First-principles data

We ran PBEsol ΔSCF on r²SCAN+rVV10 geometries on a C atom (in C16H41HfN4; bonded to 3 H and C; one of 8 alike) of reacted Hf(NEt2)4 (turned into C16H41HfN4 (with H from the slab, on O)) on Si(100)-(2×1), with one OH and one H on each dimer, and every OH on the same side of the row (coverage 0.42 per nm²) (remark: its lab check passed, but had no case like this; the surface is metastable, as it has a lower form; other products may be lower) and found that its binding energy Eb of the carbon 1s level with respect to the vacuum level of the surface without adsorbates (calibrated to one measured line) is 289.58 eV.

We ran PBEsol ΔSCF on r²SCAN+rVV10 geometries on a C atom (bonded to H and 2 C) of intact adsorbed hexafluoroacetylacetone (enol) on non-crystalline HfO₂ carrying 6.7 fluorine atoms per nm² of surface (areal coverage of 0.84 per square nanometer) (remark: its lab check passed, but had no case like this; one small patch, and a learned potential made the glass; the surface is metastable, as it has a lower form; a bond of the surface opens) and found that its binding energy Eb of the carbon 1s level with respect to the vacuum level of the surface without adsorbates (calibrated to one measured line) is 290.47 eV.

We ran r²SCAN ΔSCF on r²SCAN+rVV10 geometries on a C atom (in CO; bonded to O, and to Ir of the surface) of reacted Cr(CO)6 (split into C4CrO4 (on Ir), CO2 (with O from the slab, with no bond to the surface) and CO (on Ir)) on Ir(111) with a quarter monolayer of O adsorbed at fcc hollows in a (2×2) pattern (areal coverage of 0.98 per square nanometer) (remark: its lab check passed, but had no case like this; other products may be lower) and found that its binding energy of the C 1s photoemission line (zero at the Fermi level, calibrated using one measured line) is 286.12 eV.

We ran r²SCAN ΔSCF on r²SCAN+rVV10 geometries on a C atom (in C4H10AlO; bonded to 3 H and C; one of 2 alike) of the adsorbed product of the step O-H* + AlMe2(OiPr) → O-AlMe(OiPr)* + CH4 on amorphous SiO2 with 4.1 OH per nm² (coverage 0.69 per nm²) (remark: its lab check passed, but had no case like this; one small patch, and a learned potential made the glass; the surface is metastable, as it has a lower form; the product may have lower forms) and found that its binding energy Eb of the carbon 1s level with respect to the vacuum level of the surface without adsorbates (calibrated to one measured line) is 290.10 eV.

When a C atom (bonded to 2 H and 2 C; C-C 1.49 to 1.53 Å) of intact adsorbed Ru(EtCp)2 on clean β-Si₃N₄(0001) surface (areal coverage of 0.67 per square nanometer) is calculated with HSE06 ΔSCF on r²SCAN+rVV10 geometries (remark: its lab check passed, but had no case like this; the surface is metastable, as it has a lower form; partly dissociated, with a bond stretched by over 18%), the binding energy Eb of the carbon 1s level with respect to the vacuum level of the surface without adsorbates (calibrated to one measured line) is 290.83 eV.

We ran r²SCAN ΔSCF on r²SCAN+rVV10 geometries on a C atom (bonded to 2 H, C and S) of intact adsorbed EtSH on bare α-Al2O3(1-102) (coverage 0.82 per nm²) (remark: its lab check passed, but had no case like this; at best metastable, as a reacted form is lower) and found that its binding energy Eb of the carbon 1s level with respect to the vacuum level of the surface without adsorbates (calibrated to one measured line) is 291.37 eV.

When a C atom (bonded to 3 C, and to W of the surface) of intact adsorbed Pt(MeCp)Me3 on bare W(110) (coverage 0.88 per nm²) is calculated with PBEsol ΔSCF on r²SCAN+rVV10 geometries (remark: its lab check passed, but had no case like this; partly dissociated, with a bond stretched by over 18%; at best metastable, as a reacted form is lower), the binding energy of the C 1s photoemission line (zero at the Fermi level, calibrated using one measured line) is 284.76 eV.